Computed values

Mn2AlIn3 (space group Fmmm) | r²SCAN | theoretical band-gap energy 0.00 eV
CsNa2As (space group R3m), on the lattice of CsNa2P | MS-B86bl | theoretical band-gap energy 0.28 eV